DFT results

Crystal  System  Theory  Remark  Total detachment energy of 2 F to free atoms at unchanged charge state +2 [eV]  −ΔE for the capture of 2 free F atoms, EF at the VBM of a-La2O3 [eV]  EB (positive = exothermic binding) from 2 atomic F, midgap EF in a-La2O3 [eV]
V_O–2F complex near the interface of a-La2O3 on a-SiO2  a-La2O3 side of interface 1, d = 1.8 Å  r²SCAN  one site in one model; the defect moves or rebonds away from this site; a lower structure may be missing; includes a wider rearrangement of the stack; not checked against measurements  9.08  9.08  11.17